First-principles data

Task: estimate the DFT (PBEsol) result for an ordered alloy with Ge on 1 of 2 Si sites in Si (Fd-3m) (neutral SiGe cell of symmetry F-43m, in tension along [111], other stresses relaxed).
Answer: true tensile stress σ at ε = 1% 1.63 GPa, true tensile stress σ at ε = 2.5% 3.96 GPa, true tensile stress σ at ε = 5% 7.57 GPa, true tensile stress σ at ε = 7.5% 10.7 GPa, true tensile stress σ at ε = 10% 13.2 GPa and true tensile stress σ at ε = 12.5% 15.2 GPa